First-principles data

[LAK on r2SCAN geometries] amorphous multicomponent oxide with In, Ga and Zn cations in a mole ratio of 1:3:2, Ga atom (bonded to 4 O; 3.56 Å from the defect) at an O vacancy holding one H (charge -1; as H on metal; the missing O was bonded to 2 Ga and 1 Zn; nearest metals Ga at 1.5 Å, Ga at 1.7 Å, Zn at 2.3 Å, Ga at 3.2 Å and Ga at 3.3 Å) (remark: such values missed their lab check; a learned potential made the glass; metals trap two of the electrons, and in HSE06 such forms are almost never as stable as charge +1): quadrupole coupling C_Q of ⁷¹Ga = -8.0 MHz
[ωB97X-D3(BJ)] gaseous Y(NH2)(NMe2)2, name: amidobis(dimethylamido)yttrium: shortest Y-N distance (center to ligand) = 2.149 Å, longest Y-N distance (center to ligand) = 2.168 Å, smallest N-Y-N angle = 119 degrees, largest N-Y-N angle = 122 degrees